Task: estimate the r2SCAN result for TaCr₈ (I4/mmm, No. 139) ([100]–[001] shear strain: +3.38%).
Answer: DOS within ~0.2 eV of EF 0.558 states/eV per atom, elastic strain energy 3.745 meV/atom and τ 2.955 GPa

Q: What does r2SCAN give for Ti2TaGe3 (Cmmm)?
A: The calculated band gap Eg is 0.00 eV.

Q: What does WC give for ZrTiSn₂Se₂ (P4mm, No. 99)?
A: The DOS within ~0.2 eV of EF is 0.419 states/eV per atom.

Q: What does MACE-MPA-0 (machine-learned potential) give for V₄W₄Sn (Imm2, No. 44) (at a pressure of 4 GPa)?
A: The mean atomic volume is 15.2 Å³/atom.

Q: What does r2SCAN give for BaBiCuS₂Se (Cmcm, No. 63)?
A: The conduction-band effective mass is 0.32 m_0.

Task: estimate the PBEsol result for Hg₂Sn₂S₃Te (Cm, No. 8).
Answer: mean atomic volume 24.3 Å³/atom

Q: What does HSE06 give for AgLiIn2Te4 (Fmm2) (remark: doubtful: it includes the strain energy of another functional's geometry)?
A: The E − E(I4̄ ordering) is 10.30 meV/atom.

Q: What does HSE06+D3 give for C5H12O4 (I-4) (at 2 GPa)?
A: The conduction-band effective mass is 0.78 m_0.

Task: estimate the PET-MAD-S 1.6 (machine-learned potential) result for Ga₆P₂AsSb₃ (P3m1, No. 156).
Answer: mean atomic volume 24.9 Å³/atom

Q: What does r2SCAN give for hematite (ferric oxide) ([112̄0]–[0001] shear strain: +2.25%)?
A: The mean nearest-neighbour (NN) spacing is 1.962 angstrom, the smallest first-neighbour distance of iron is 1.959 angstrom and the distance from Fe to its farthest first-shell neighbor is 2.153 angstrom.

Q: What does PBEsol give for CaLaAuSSe₂ (Cmcm, No. 63)?
A: The E_form is -1.51 eV atom⁻¹.

Q: What does PBEsol give for Zr₃Fe₂Cu (P4/mmm, No. 123)?
A: The DOS within ~0.2 eV of EF is 0.731 states/eV per atom.

Q: What does PBEsol give for Fe₃Pt₂Pd (P4/mmm, No. 123) (ferromagnetic alignment)?
A: The DOS within ~0.4 eV of EF is 0.754 states/eV per atom, the spin polarisation near the Fermi level is -38.09 % and the largest atomic spin magnetic moment is 2.892 μB.

Q: What does WC give for RbIrS2 (P63/mmc) (remark: doubtful: it includes the strain energy of another functional's geometry)?
A: The E_form is -0.74 eV atom⁻¹.

Task: estimate the r2SCAN result for Mo5Ni4 (I4/mmm) (+1% uniaxial strain along [110]).
Answer: DOS within ~0.2 eV of EF 0.893 states/eV per atom, elastic strain energy 0.677 meV/atom and longitudinal stress in uniaxial tension (+) or compression (−) 1.474 GPa

Task: estimate the HSE06 result for CuAsN₂ (I4̄2d, No. 122).
Answer: calculated band gap Eg 1.61 eV